GW (G0W0@PBE) gives ordered Mg0.5Cd0.5Te in P3m1 a theoretical energy gap of 2.25 eV.
DFT-PBEsol predicts that ordered Hf0.5Zr0.5O2 in Cmmm has an energy relative to the P-4m2 phase of 30.18 meV atom⁻¹.
PET-OMat-S (machine-learned potential) predicts that NbMo in Cmmm has a V/N of 17.0 Å3/atom.
vdW-DF-cx predicts that LiTi3S6 in P-3m1 (remark: doubtful: it includes the strain energy of another functional's geometry) has a ΔHf of -1.60 eV/atom.